First-principles data

| formula | space group | method | result |
|---|---|---|---|
| hexagonal Pt4BaB | P6/mmm | r2SCAN | intraband plasma frequency 3.33 eV; RMS Fermi velocity 4.43 ×10⁵ m/s; ρ_0λ product 21.3 ×10⁻¹⁶ Ω m²; ħω_p,min 2.51 eV; maximum Drude plasma frequency 4.55 eV; ρλ product along the best axis 11.8 ×10⁻¹⁶ Ω m² |
| monoclinic BeNb2Ge | P2_1/m | r2SCAN | unscreened free-carrier plasma energy ħω_p 3.56 eV; minimum unscreened plasma energy over polarizations 3.12 eV; lowest plasmon frequency 19.85 eV; solar absorptance α_s (opaque) 45 %; visible light transmittance of a 10 nm film 24 %; width of the hyperbolic frequency range 0.00 eV |